Computed values

Formula & Symmetry & Case & Functional & Remark & Result & experiment \\
\hline
MgAl2O4 spinel & Fd-3m & Pt on Mg's site & G₀W₀@r2SCAN + r2SCAN relaxation energies & spin-orbit coupling matters here, and is left out; less sure for a partly filled d or f shell; the host's gap may be too narrow; not converged with the cell's size; not checked against measurements & double acceptor level (-1/-2) above Ev 5.61 eV & - \\
cubic SrTiO3 & Pm-3m & interstitial Pt & HSE06 + a hydrogenic model with r2SCAN's band mass & a lower state may be missing; spin-orbit coupling matters here, and is left out; less sure for a partly filled d or f shell; the host's gap is unsure; this method missed its lab check & double donor level (+2/+1) above Ev 3.33 eV; double donor level (+2/+1) below Ec 0.00 eV & - \\
monoclinic hafnia & P21/c & Y substitutional on Hf adjacent to a vacant O site, O site with 3 Hf ligands, mean bond length 2.08 Å, net spin moment 0 μB when the charge is -1 and 1 μB when it is -2 & r²SCAN & the pair isn't bound at some charges; one charge would lose its carrier to a band; this method missed its lab check & double acceptor level (-1/-2) above Ev 4.72 eV; double acceptor level (-1/-2) below Ec -0.14 eV & - \\
wurtzite gallium nitride & - & Mn substitutional on Ga adjacent to interstitial N, minimum-energy configuration at every charge state & HSE & not checked against measurements & acceptor level (0/-1) above Ev 2.38 eV; pressure coefficient of the energy separation from the VBM up to the (0/-1) level -4 meV/GPa; shift per unit pressure of the (0/-1) trap depth measured from the conduction band edge, EC − ET 42 meV/GPa & - \\
alpha-aluminum oxide & - & F substitutional on O adjacent to a Zr substitutional on Al, minimum-energy configuration at every charge state & HSE & the spin is unsure; not checked against measurements & acceptor level (0/-1) above Ev 6.66 eV; pressure coefficient of the energy separation from the VBM up to the (0/-1) level -4 meV/GPa; shift per unit pressure of the (0/-1) trap depth measured from the conduction band edge, EC − ET 55 meV/GPa & - \\
rutile SnO2 & P42/mnm & Hg on Sn's site, in its lowest form at each charge & DD-r2SCAN & not checked against measurements & acceptor level (0/-1) above Ev 2.19 eV; pressure coefficient of the energy separation from the VBM up to the (0/-1) level 19 meV/GPa; shift per unit pressure of the (0/-1) trap depth measured from the conduction band edge, EC − ET 34 meV/GPa & - \\
CuAu-ordered GaAlAs2 & - & Mn at an interstitial site, ordered alloy & r2SCAN with HSE06 band edges & a lower state may be missing; less sure for a partly filled d or f shell & double donor level (+2/+1) above Ev 1.06 eV; double donor level (+2/+1) below Ec 0.78 eV; donor level (+1/0) above Ev 1.63 eV; donor level (+1/0) below Ec 0.21 eV & - \\
interstitial Ni in amorphous Ta3N5 & - & energetically preferred site of each cell, arithmetic mean over cells & PBEsol on r2SCAN geometries & not checked against measurements; a learned potential made the glass; charge or spin leaves the guest in some cells; an electronic state is unsure & donor level (+1/0) above Ev 0.81 eV & - \\
sphalerite (zinc sulphide) & - & Cr substitutional on Zn, total magnetic moment 3 μB for q = +1 and 4 μB for q = 0 & HISS & this method missed its lab check & donor level (+1/0) above Ev 0.80 eV; donor level (+1/0) below Ec 3.12 eV & ZnS (phase not stated): defect level above the valence band 1.74 eV (for Cr, donor (0/+), substitutional on cation site), defect level above the valence band 1 eV (for Cr, single donor (0/+)) \\
HfZrO4 (HZO) & Cmmm & Se substitutional on O, 4j site coordinated to 2 Hf and 1 Zr atoms, average bond length 2.10 Å & G₀W₀@r2SCAN + r2SCAN relaxation energies & the host's gap may be too narrow; not converged with the cell's size; not checked against measurements & transition level (+4/0) above Ev 2.16 eV & - \\
rhombohedral LAO & R-3c & vacant La site, total magnetic moment 2 μB for q = -1 and 1 μB for q = -2 & HSE & - & double acceptor level (-1/-2) above Ev 0.64 eV; double acceptor level (-1/-2) below Ec 4.82 eV & - \\
orthorhombic Si2CN4 (silicon carbodiimide nitride) & Aea2 & Cd substitutional on Si & DD-RSH-CAM & - & transition level (+4/+3) above Ev 0.43 eV; transition level (+4/+3) below Ec 7.03 eV; triple donor level (+3/+2) above Ev 0.69 eV; triple donor level (+3/+2) below Ec 6.77 eV; transition level (+2/-1) above Ev 1.96 eV; transition level (+2/-1) below Ec 5.50 eV & - \\
In on P's site in free-standing monolayer phosphorene & - & - & r2SCAN+rVV10 + spin-orbit coupling & such values missed their lab check & acceptor level (0/-1) above Ev 1.22 eV; acceptor level (0/-1) below Ec -0.19 eV; (0/-1) charge transition level relative to the vacuum level -3.98 eV & - \\
cubic Al4 As1 Sb3 & P-43m & C at an interstitial site, ordered alloy & G₀W₀@r2SCAN + r2SCAN+rVV10 relaxation energies & a lower state may be missing; spin-orbit coupling matters here, and is left out; a charge may not be stable; not converged with the cell's size; not checked against measurements & acceptor level (0/-1) above Ev 1.14 eV; double acceptor level (-1/-2) above Ev 1.24 eV & - \\
an adatom of K on free-standing monolayer GaSe & - & - & rev-vdW-DF2 & a shallow level, mostly set by the cell's size; depends on the cell's size; its spin or shape changed in this method; such values missed their lab check & donor level (+1/0) above Ev 1.50 eV; donor level (+1/0) below Ec 0.36 eV; (+1/0) charge transition level relative to the vacuum level -4.52 eV & - \\
orthorhombic Sb2Se3 & Pnma & interstitial Pd & r2SCAN+rVV10 with HSE06 band edges & a lower state may be missing; less sure for a partly filled d or f shell & transition level (+2/0) above Ev 0.58 eV; transition level (+2/0) below Ec 0.83 eV; transition level (0/-2) above Ev 0.95 eV; transition level (0/-2) below Ec 0.46 eV & - \\